DFT results

1. amorphous phase of La2Si2O7, reaction La-O + H2 → La-H + H-O of one molecule with one La-O bond, encounter complex at a typical 2.43 Å bond, attacked La 8-fold coordinated by O, leaving O bound to 1 Si and 2 La at 108° and 157° to the bond: r2SCAN+rVV10 (remark: a learned potential made the glass) distance between the attacked La and the leaving O 2.45 Å, La···H separation of the attacked centre and the guest molecule's attacking atom 3.38 Å, distance between the attacking H of the molecule and the transferred H 0.74 Å, r(leaving O···transferred H) 2.87 Å